Calculated properties

## lanthanum indium oxide (La6In2O) (Fm-3m)
r2SCAN meta-GGA results
plasma frequency: 2.45 eV
root-mean-square Fermi velocity: 3.05 ×10⁵ m/s
interconnect figure of merit ρλ: 27.3 ×10⁻¹⁶ Ω m²

## La-Sc-Au-Al compound La2ScAu4Al3 (P-4m2)
r2SCAN meta-GGA results
plasma frequency: 3.27 eV
root-mean-square Fermi velocity: 3.87 ×10⁵ m/s
interconnect figure of merit ρλ: 19.6 ×10⁻¹⁶ Ω m²
minimum plasma frequency: 2.20 eV
largest intraband plasma frequency: 3.68 eV
ρλ product along the best axis: 15.6 ×10⁻¹⁶ Ω m²